Simulation summary

## α-cristobalite SiO2(101) with 4.9 single Si-OH groups per nm², reaction O-Ta(NMe2)4* + H → O-Ta(NMe2)3* + HNMe2 (ligand's removal by a hydrogen atom; following O-H* + Ta(NMe2)5 → O-Ta(NMe2)4* + HNMe2; the grafted Ta is bonded to one O of the surface), surface supercell of 1.63 nm²
rev-vdW-DF2//r²SCAN+rVV10 results
remark: not checked against measurements
E_TS relative to separated reactants: -0.55 eV

## the gas-phase dissociative electron attachment e⁻ + RuO2Br → RuO2 + Br⁻
ωB97M-V//ωB97X-D3(BJ) results
remark: not checked against measurements
0 K thermochemical limit for the reaction: -0.78 eV

## gas-phase reaction SiH3(NEt2) → SiH3(NHEt) + C2H4
ωB97M-V//PBE0-D3(BJ) results
remark: not checked against measurements
reaction enthalpy at 298 K: 72.0 kJ mol⁻¹
ΔG_r at 298 K and 1 bar: 23 kJ mol⁻¹
ΔG_r at 500 K and 1 bar: -11 kJ mol⁻¹
ΔG_r at 700 K and 1 bar: -45 kJ mol⁻¹

## clean W(110) surface, reaction Hf(NMe2)4 → C8H23HfN4* + H* (by C-H scission; Hf(NMe2)4 = tetrakis(dimethylamido)hafnium) at a full inhibitor layer of pyridine (bound by pyridine → C5H4N* + ½ H2; 4.7 per nm²), at a gas pressure of 10 Pa, in a 1.48 nm² simulation cell
transition-state theory on rev-vdW-DF2//r²SCAN+rVV10 results
remark: not checked against measurements; assumes that the H is carried off; the inhibitors move aside, over an unknown barrier; with estimated vibrations
log10 of the net turnover frequency in s⁻¹ at 150 °C, neglecting competing reactions: -26.4
log10 of the net turnover frequency in s⁻¹ at 250 °C, neglecting competing reactions: -22.7
log10 of the net turnover frequency in s⁻¹ at 350 °C, neglecting competing reactions: -20.1